Formula  Space group  Case  Functional  Remark  Result  measured
GaVC₂  P3m1  -0.75% [0001] uniaxial strain  DFT-PBE  -  mean atomic volume 12.2 Å3/atom  -
Zr₂RuNb₂N₅  R3m  -  PET-OMAD-S (machine-learned potential)  -  shear modulus (VRH average) 119.5 GPa; Hill-averaged Young's modulus 310.5 GPa; elastic stiffness coefficient c11 450.1 GPa; elastic stiffness coefficient c12 175.2 GPa; elastic stiffness coefficient c13 199.5 GPa; elastic stiffness coefficient c33 306.4 GPa  -
ordered Sc₀.₂₅Al₀.₇₅N  P3m1  -  PBE0  -  calculated direct gap E_g,dir 5.103 eV  -
PbGa  Pm3̄m  -  SCAN  -  DOS near E_F (about ±0.2 eV) 0.444 states/eV per atom; mean carrier speed at the Fermi energy 14.40 10⁵ m/s  -
Mg₂HfSiO₆  Cc  -  DFT (r2SCAN)  doubtful: it includes the strain energy of another functional's geometry  formation energy -3.24 eV/atom  -
Sn₃GeSSe₇  -  2D sheet  DFT (r2SCAN)  -  E_vac − E_CBM 5.42 eV  -
Zn4S2SeTe  P3m1  P3m1 order with 10% unlike pairs  PET-OMat-S (machine-learned potential)  -  mean atomic volume 23.3 Å3/atom  -
Ag₂InSn  P4/mmm  +3% (001) biaxial strain  revPBE  doubtful  mean carrier speed at the Fermi energy 10.59 10⁵ m/s  -
CdZnHg₂Te₄  P4̄2m  +1% [001] uniaxial strain  DFT (LDA)  without LO-TO splitting  ω_max(Γ) 172 cm^-1  -
wurtzite boron monophosphide  P6₃mc  -  RPBE  -  CBM effective mass 0.35 m₀  BP (zincblende, F-43m): electron mass 0.67 m_e (300 K)
Ho₃Mn₄Au₄  Fmm2  -  DFT-PBE  -  mean atomic volume 21.1 Å3/atom  -
CuPt-ordered GaP₀.₅As₀.₅  R3m  -  DFT-PBE  -  unit cell dimension a 3.977 angstrom; c-axis lattice parameter 19.49 angstrom; calculated density 4.578 g/cm³; avg. NN distance r_NN 2.411 angstrom; shortest As–neighbor distance in the first coordination shell 2.454 angstrom; longest As bond length in the first coordination shell 2.484 angstrom  -